According to DFT (PBEsol), TlInCl2F4 [C2/m] has an average electron effective mass of 0.57 m_e. According to r²SCAN+D3(BJ)-ATM, ZrTiBr8 [P2] (remark: doubtful) has an average electron effective mass of 4.29 m_e. At the rSCAN level, CsRbIn2I4 [C2] shows an average electron effective mass of 0.57 m_e. At the DFT (PBEsol) level, KLuPo2 [P63/mmc] shows an average electron effective mass of 0.42 m_e. At the DFT-LDA level, Ag2Ga2SeSTe2 [P1] (remark: doubtful: the gap is so narrow that the bands may be inverted) shows an average electron effective mass of 0.05 m_e. At the WC level, Sc2InAlN4 [R-3m] shows an average electron effective mass of 0.52 m_e. According to PBEsol+D3(BJ), Au2GaBS4 [I-4] has an average electron effective mass of 0.13 m_e. According to DFT (PBEsol), Li3PSe3S [Cm] has an average electron effective mass of 1.20 m_e. At the WC level, YIn2AlN4 [Cmmm] shows an average electron effective mass of 0.12 m_e. At the HISS level, CdHg2ZnSTe3 [Amm2] shows an average electron effective mass of 0.08 m_e. According to DFT-LDA, Al3SbAs2 [I-4m2] (remark: doubtful) has an average electron effective mass of 0.33 m_e. According to HSE06+D3(BJ), CaICl (calcium chloride iodide) [C2/m] has an average electron effective mass of 0.89 m_e. At the DFT (r2SCAN) level, Mg2TiGeO6 [R3] shows an average electron effective mass of 1.58 m_e. According to DFT (r2SCAN), YRhTe [F-43m] has an average electron effective mass of 0.14 m_e. At the DFT (PBEsol) level, Rb2PI5 [I4mm] shows an average electron effective mass of 0.49 m_e. According to DFT (PBEsol), AlNbO4 (aluminum niobate) [Pnc2] (remark: doubtful) has an average electron effective mass of 3.02 m_e. According to DFT (PBEsol), YSi2TaS8 [I-4m2] (remark: doubtful) has an average electron effective mass of 0.31 m_e. According to DFT (r2SCAN), In2Al5As5P2 [R3m] has an average electron effective mass of 0.34 m_e. At the r²SCAN+D3(BJ)-ATM+SOC level, Rb2NaKH4 [Cmmm] shows an average electron effective mass of 0.51 m_e. At the DFT-LDA level, Ag2ZnSiS2Se2 [Fmm2] shows an average electron effective mass of 0.11 m_e. According to DFT (r2SCAN), MgZn3Se2Te2 [P3m1] has an average electron effective mass of 0.14 m_e. According to DFT-LDA, Bi3SbSe2Te4 [R3m] has an average electron effective mass of 0.13 m_e. At the DFT (PBEsol) level, Au3NbTe4 [P-43m] (remark: doubtful) shows an average electron effective mass of 1.00 m_e. At the DFT (PBEsol) level, Ca2Cu4Te3Se [Cm] shows an average electron effective mass of 0.15 m_e.